Calculated properties

Sr₂PbGe₃Sb₃As in Cm; DFT-r2SCAN (remark: doubtful: the gap is so narrow that the bands may be inverted); reciprocal of the direction-averaged inverse hole effective mass 0.216 mₑ
RbMgBiBr₆ in P312; DFT-PBEsol (remark: doubtful); reciprocal of the direction-averaged inverse hole effective mass 6.018 mₑ